First-principles data

compound  symmetry  functional  relative AFQMC correction to the equilibrium volume [%]
GaSiO3  P-31m  AFQMC on the volume (against r²SCAN)  0.2
YAlCO  R-3m  AFQMC on the volume (against r²SCAN)  0.2
Ga2Se2S  Imm2  AFQMC on the volume (against r²SCAN+rVV10)  -0.9
antiperovskite Mg3AsN  -  AFQMC on the volume (against r²SCAN)  0.5
MgCdS2  P-4m2  AFQMC on the volume (against r²SCAN+rVV10)  -0.3
CdAsP  I212121  AFQMC on the volume (against r²SCAN)  -2.2
GaGeO3  P-31m  AFQMC on the volume (against r²SCAN)  -0.1
ScAlCO  P63mc  AFQMC on the volume (against r²SCAN)  0.0